Calculated properties

Within vdW-DF-cx, RbLiCdO2 (space group P3m1) is found to have a formation energy of -1.5 eV/atom.

BaAsH (space group P2$_1$/m) was studied in PBEsol+D3, where its formation energy equals -0.9 eV/atom.

IrBaF$_6$ (space group R$\bar{3}$m) was studied in SevenNet-l3i5 (machine-learned potential), where its formation energy equals -2.5 eV/atom.

Within LDA, GaAgSr$_2$ (space group Amm2) is found to have a formation energy of -0.3 eV/atom.

Ge2Sn3S4Se6 (space group P3m1) was studied in r2SCAN+D3(BJ), where its formation energy equals -0.4 eV/atom.

Within PBEsol, SnCd$_2$SrSi (space group I4mm) is found to have a formation energy of -0.3 eV/atom.

Lu2Mn3NiGa4 (space group C222) was studied in r2SCAN (remark: not the ground state; doubtful), where its formation energy equals -0.4 eV/atom.

Within PET-OMAD-S (machine-learned potential), ordered AlP$_{0.25}$As$_{0.5}$Sb$_{0.25}$ (space group P$\bar{4}$2m) is found to have a formation energy of -0.4 eV/atom.

Within MS-PBEl, BaPt2B2C (space group I4/mmm) is found to have a formation energy of -0.4 eV/atom.

Al$_4$Sb$_3$Se (space group Pmm2) was studied in r2SCAN, where its formation energy equals -0.1 eV/atom.

AgIn$_5$S$_8$ (space group F$\bar{4}$3m) was studied in r2SCAN, where its formation energy equals -0.7 eV/atom.

Within r2SCAN-L, Cu$_2$NiW (space group P4mm) is found to have a formation energy of 0.1 eV/atom.

Within optB88-vdW, SnCu$_3$Ca$_2$ (space group R$\bar{3}$m) (remark: doubtful: it includes the strain energy of another functional's geometry) is found to have a formation energy of -0.3 eV/atom.

Within PET-MAD-S 1.6 (machine-learned potential), InRhHf$_4$ (space group P4/mmm) is found to have a formation energy of -0.4 eV/atom.

Within PBEsol, AlPtNiZn (space group I-4m2) is found to have a formation energy of -0.6 eV/atom.

CuScTe$_2$ (space group P$\bar{4}$2$_1$m) was studied in HSE06, where its formation energy equals -1.0 eV/atom.

Within BEEF-vdW, Al$_2$Ga$_3$BAs$_6$ (space group P3m1) is found to have a formation energy of -0.2 eV/atom.

Al$_2$CuTi (space group P4/mmm) was studied in HSE06, where its formation energy equals -0.4 eV/atom.

Within r2SCAN, GaZr$_2$P (space group Cmcm) is found to have a formation energy of -1.2 eV/atom.

ordered Sc$_{0.375}$In$_{0.375}$Al$_{0.25}$N (space group P2/m) was studied in PBEsol, where its formation energy equals -0.9 eV/atom.

AuPdCa$_2$ (space group Amm2) was studied in rSCAN, where its formation energy equals -0.8 eV/atom.

Within vdW-DF, Ir$_6$Hf$_3$InMg$_2$ (space group Immm) (remark: doubtful: it includes the strain energy of another functional's geometry) is found to have a formation energy of -0.8 eV/atom.

Within PBEsol, SnSc$_2$Te (space group R3m) is found to have a formation energy of -0.8 eV/atom.

Ta$_3$HfCN$_3$ (space group P3m1) was studied in r2SCAN, where its formation energy equals -1.2 eV/atom.